DFT results

AM05 gives La4NiPt3Zn2 in Cm (remark: doubtful: it includes the strain energy of another functional's geometry) a ΔH_mix relative to La2Ni2Zn (Immm) and La2Pt2Zn (Immm) of -1.195 meV/atom.